ordered Sn0.125Si0.875C in P3m1, -3% uniaxial strain along [0001] | r²SCAN+D3(BJ) | calculated band gap Eg: 1.4 eV
LaTiAl4 in P6/mmm, +3% uniaxial strain along [11-20] | PBEsol | calculated band gap Eg: 0.0 eV